Calculated properties

| Compound | Case | Theory | Remark | net growth per cycle (GPC) of Ru at 200 °C [atoms/nm²] |
|---|---|---|---|---|
| thermal ALD of Ru on Ru(0001) from Ru(MeCp)2, then O2, then NH3 | doses: 10 Pa for 2 s then 100 Pa for 10 s then 100 Pa for 10 s, with 5 s purges | a mean-field microkinetic model on rev-vdW-DF2 (worse than guessing on published processes) | this model missed its lab check; the model has no sink for the precursor's carbon, so any that stays limits growth; self-limited growth; may be a numerical spike | 0.76 |